Simulation summary

formula & symmetry & functional & result \\
\hline
FeCa$_{2}$O$_{3}$Br & No. 129 & r2SCAN+U+rVV10 & hole effective mass in the ab plane 0.95 m0 \\
potassium yttrium bismuth telluride K$_{3}$YBi$_{2}$Te$_{6}$ & No. 12 & r2SCAN+rVV10 shifted to the HSE06 gap & index of refraction at 589 nm for light polarized perpendicular to the ab-plane 3.17; refractive index along the a axis at 589 nm 3.99; refractive index at 589 nm for light polarized along b 4.00 \\
lanthanum magnesium palladium antimonide La$_{2}$MgPd$_{4}$Sb$_{3}$ & No. 115 & DFT (r2SCAN) & n(La 5d) per atom summed over filled states 2.2; centroid of the occupied La 5d PDOS (E$_{F}$ = 0) -2.30 eV; n(La 4f) per atom summed over filled states 0.2; centroid of the occupied La 4f PDOS (E$_{F}$ = 0) -1.81 eV; n(Pd 4d) per atom summed over filled states 9.4; centroid of the occupied Pd 4d PDOS (E$_{F}$ = 0) -3.37 eV \\
intermetallic Ba$_{2}$Au$_{3}$ZnIn$_{4}$ & No. 115 & DFT (r2SCAN) & nearest-neighbour Au–In distance 2.78 Å; nearest-neighbour Zn–In distance 2.78 Å; nearest-neighbour Ba–In distance 3.66 Å \\
cesium rubidium niobium chloride CsRbNbCl$_{6}$ & No. 163 & r2SCAN+rVV10 & 300 K effective density of valence-band states N$_{V}$ 1.8e+20 cm⁻³; spacing between the uppermost valence band and the next one of like spin 0.00 eV; separation of the valence-band edges of the two spin channels 2.47 eV \\
barium palladium phosphide Ba$_{4}$PdP & No. 12 & r2SCAN+rVV10 & net magnetic moment μ 0.1 μB/atom \\
TmP$_{5}$O$_{14}$ & No. 15 & DFT (r2SCAN) & formation energy -2.5 eV per atom \\
Sr3Co2AmO8 & P1 & r2SCAN+U & m(Am) 4.66 Bohr magnetons \\